DFT results

At the optB88-vdW level, a 2D sheet of monoclinic Zr2TiPdTe8 [Pm] (1L nanosheet) shows an electron work function of 4.81 eV.

At the AM05 level, Cu3VSe2S2 [Cmm2] shows an average volume per atom of 20.2 A^3/atom.

At the DFT (r2SCAN) level, orthorhombic Zr2ZnN(100) [Cmcm] (film thickness 6.5 Å) (remark: doubtful: the cells may differ in a second way, such as a distortion that only some of them made, so their differences needn't come from the stated change) shows an electron work function of 3.40 eV.

At the DFT (PBEsol) level, cubic InNiGe [F-43m] shows a C44 of 29.07 GPa, a ν (Hill average) of 0.353, a longitudinal sound speed in the polycrystalline material of 4.332 km s⁻¹, a vt (polycrystal) of 2.065 km s⁻¹ and a θD from elastic constants of 268.1 K.

According to PET-OMat-S (machine-learned potential), rhombohedral Cs3Rb2AuBi2 [R-3m] has a polycrystalline shear modulus in the Voigt-Reuss-Hill approximation of 3.72 GPa, a Hill-averaged Young's modulus of 10.05 GPa, a C11 of 20.17 GPa, a C12 of 10.03 GPa, a C13 of 3.83 GPa and a C33 of 25.51 GPa.

At the DFT (r2SCAN) level, trigonal ZrMo2SiC4(11-20) [P3m1] (film thickness 3.4 Å) shows an electronic DOS in a window of about ±0.2 eV centered on the Fermi energy of 0.591 states/eV per atom.

According to DFT (LDA), a neutral Hf vacancy in HfNi9Si2 [P4/mmm] (48-atom cell) has an electronic DOS in a window of about ±0.4 eV centered on the Fermi energy of 0.817 states/eV per atom.

At the DFT (r2SCAN) level, orthorhombic BaSn2O3 [Imma] shows a calculated direct band gap of 1.082 eV.

At the hybrid DFT (HSE06) level, a neutral Ti-on-Hf antisite in HfTiZn2 [P4/mmm] (32-atom cell, from the pure elements) (remark: doubtful: it includes the strain energy of another functional's geometry) shows a formation enthalpy of 0.06 eV.

According to DFT (LDA), a Sb-for-S substitution (site 3 of 6) in monoclinic Hg2Zn2S3Te [Pm] (substituted fraction x = 1/12) has a calculated electronic gap between occupied and empty levels of 0.000 eV.

At the vdW-DF level, the (11-20) surface of Zr3NbC2N2 [R-3m] (6.4 Å film) shows an electron work function of 2.95 eV.

At the hybrid DFT (HSE06) level, the (010) surface of AgInZrTe3 [P21/m] (6.1 Å film) shows a calculated electronic band gap of 0.00 eV.

According to PET-OMat-S (machine-learned potential), cubic MgRuCoSi [F-43m] has a polycrystalline shear modulus in the Voigt-Reuss-Hill approximation of 86.87 GPa, a Hill-averaged Young's modulus of 223.9 GPa, a C11 of 306.2 GPa, a C12 of 111.8 GPa, a C44 of 80.59 GPa and a ν (Hill average) of 0.289.

At the r2SCAN+D3(BJ) level, a neutral Se vacancy (site 5 of 8) in triclinic ZrSn4S2Se8 [P1] (relative to the pure elements, supercell of 30 atoms) shows a formation enthalpy of 2.48 eV.

At the DFT (PBEsol) level, the (100) surface of UAs2 [P4/nmm] (3.9 Å film) shows an electron affinity (EA) of 4.94 eV.

According to DFT (PBEsol), hexagonal CsPo [P6_3/mmc] has a polycrystalline shear modulus in the Voigt-Reuss-Hill approximation of 7.51 GPa, a Hill-averaged Young's modulus of 19.41 GPa, a C11 of 22.78 GPa, a C12 of 14.12 GPa, a C13 of 2.56 GPa and a C33 of 60.31 GPa.